{"compound": "AgAlCu₂", "space_group": "R3m", "method": "MACE-MPA-0 (machine-learned potential)", "Voigt–Reuss–Hill shear modulus [GPa]": 36.09, "Hill Young's modulus EH [GPa]": 96.74, "C11 [GPa]": 153.5, "C12 [GPa]": 79.54, "C13 [GPa]": 65.98, "C33 [GPa]": 178.7}